First-principles data

- Ga₂In₂AsPSb₂ in Pm, No. 6: DFT-LDA (remark: doubtful: it includes the strain energy of another functional's geometry) mixing enthalpy with respect to P3m1 GaInAsSb and P3m1 GaInPSb 0.141 meV per atom